Computed values

formula & system & method & remark & result \\
\hline
freestanding HfO$_{2}$ membrane with (111) faces and 5 cation layers, derived from the polar oIII polymorph (Pca2_1) & polar c axis, 45 Å² surface cell with 4 H$_{2}$O adsorbed per face and 1 H⁺ moved from the P+ face to the P− face & r2SCAN+rVV10 & not checked against measurements & interlayer relaxation between cation layers 1 and 2 relative to the bulk (numbered from the positive polar surface) 0.1 %; interlayer relaxation between cation layers 2 and 3 relative to the bulk (numbered from the positive polar surface) 0.0 %; interlayer relaxation between cation layers 3 and 4 relative to the bulk (numbered from the positive polar surface) 0.0 %; interlayer relaxation between cation layers 4 and 5 relative to the bulk (numbered from the positive polar surface) -0.3 % \\
a free-standing (001) film of 6 cation layers cut from tetragonal (P42/nmc) ZrO2 & indexed on a 3.6 × 3.6 × 5.2 Å cell, at -1.5% biaxial strain, bare & r2SCAN+rVV10 & this method missed its lab check & percentage change from bulk in the separation of cation layers 1 and 2 (labelled from the surface inwards, mean of upper and lower faces) 1.9 %; percentage change from bulk in the separation of cation layers 2 and 3 (labelled from the surface inwards, mean of upper and lower faces) 0.9 %; percentage change from bulk in the separation of cation layers 3 and 4 (labelled from the surface inwards, mean of upper and lower faces) 0.6 % \\
free-standing (100) slab of tetragonal (P42/nmc) Hf$_{0.5}$Zr$_{0.5}$O$_{2}$ with 10 cation layers & pristine surface, alternating planes of hafnium and zirconium, indexed using lattice parameters 3.6, 3.6 and 5.2 Å & r2SCAN+rVV10 & this method missed its lab check; it may have no barrier to the lower form; only metastable & percentage change from bulk in the separation of cation layers 1 and 2 (labelled from the surface inwards, mean of upper and lower faces) -16.3 %; percentage change from bulk in the separation of cation layers 2 and 3 (labelled from the surface inwards, mean of upper and lower faces) 9.7 %; percentage change from bulk in the separation of cation layers 3 and 4 (labelled from the surface inwards, mean of upper and lower faces) -2.2 %; percentage change from bulk in the separation of cation layers 4 and 5 (labelled from the surface inwards, mean of upper and lower faces) 1.1 %; percentage change from bulk in the separation of cation layers 5 and 6 (labelled from the surface inwards, mean of upper and lower faces) 0.0 % \\